Q: What does r2SCAN give for orthorhombic Na2CoNH2 in #71?
A: The site magnetic moment (max.) is 0.94 μ_B, the net magnetization is 0.00 T, the Fermi-level spin polarization magnitude is 0.0 % and the lowest energy among non-FM spin configurations, referenced to FM is -92 meV per magnetic atom.